Within PBEsol, one Ta adatom at the triangular-microfaceted B step of the Pt(111) surface (remark: the same calculation in r2SCAN+rVV10 missed its lab check on metal adatoms; one such structure, met by chance) is found to have an adsorption energy vs. the gas-phase atom in the incorporated or restructured geometry of -10.719 eV.